Computed values

Formula  Space group  Method  Remark  Heat of formation [eV per atom]
LuGaO3  P63/mmc  vdW-DF2  -  -2.88
triclinic Fe2O8Sr3V  P1, #1  PBE+U  -  -2.59
InB3N4  P-6m2  DFT (LDA)  -  0.42
TiMoSTe3  P3m1  r2SCAN+rVV10  doubtful: it includes the strain energy of another functional's geometry  -0.70